Compound  Symmetry  Method  Result
GdHoCu<sub>2</sub>O<sub>4</sub>  P-3m1, #164  DFT (r2SCAN)  m<sub>e</sub>* (DOS) 2.3 m0; 300 K effective density of conduction-band states N<sub>C</sub> 9e+19 cm⁻³; energy separation to the next conduction band of the same spin 0.04 eV; hole effective mass m<sub>p</sub>* 3.9 m0; valence band DOS mass 14 m0; effective density of states in the valence band at 300 K 1.3e+21 cm⁻³
YbTa2B6  P6/mmm  DFT (r2SCAN)  maximum ρλ over the transport axes 30.1 ×10⁻¹⁶ Ω m²
Ti<sub>3</sub>Au<sub>4</sub>Sn<sub>4</sub>  I-42m, #121  DFT (r2SCAN)  effective mass of electrons 1.00 m0
YPdAl<sub>3</sub>  Pnma, #62  DFT (r2SCAN)  ΔE<sub>f</sub> -0.71 eV/atom
Rb3Cr2Cl7  I4/mmm  r²SCAN+U+rVV10  N(E<sub>F</sub>) 0.15 per eV per atom
La12Fe2In3  I4/mmm  DFT (r2SCAN)  average QTAIM charge of La 0.68 e; average QTAIM charge of Fe -1.35 e; average QTAIM charge of In -1.81 e
FeS  Cmme  r²SCAN+rVV10  minimum iron–sulfur bond distance d<sub>min</sub> 2.29 Å
Sr<sub>2</sub>Pd<sub>4</sub>InSb<sub>3</sub>  P-4m2, #115  DFT (r2SCAN)  ε″ (interband, 0.5 eV) 56; ε″ (interband, 0.75 eV) 34; ε″ (interband, 1 eV) 21; ε″ (interband, 1.25 eV) 17; ε″ (interband, 1.5 eV) 16; ε″ (interband, 2 eV) 9.4